Task: estimate the DFT (r2SCAN) result for the O 1s core level of powellite (CaMoO4) (reference: IrO2, in space group 136).
Answer: binding energy from the valence band top 528.04 eV, binding energy shift -1.96 eV, initial state part of the shift -3.39 eV and screening part of the shift 1.42 eV

Q: What does r2SCAN+U give for Li2Fe3SnO8 (space group Cc)?
A: The magnetisation is 0.32 T.

Q: What does DFT (r2SCAN) give for SrMg2N2 (space group P-3m1) (at 300 K)?
A: The lattice thermal conductivity within one 100 nm grain (a) is 7.6 W/(m K), the lattice thermal conductivity within one 100 nm grain (b) is 7.6 W/(m K) and the lattice thermal conductivity within one 100 nm grain (c) is 4.3 W/(m K).

Task: estimate the hybrid DFT (HSE06) result for SrCaZnN2 (space group I4mm).
Answer: electronic permittivity 5.24, refractive index 2.29, birefringence 0.355, reflectance below the gap 0.153 and electronic polarisability 12.3 Å³ per formula unit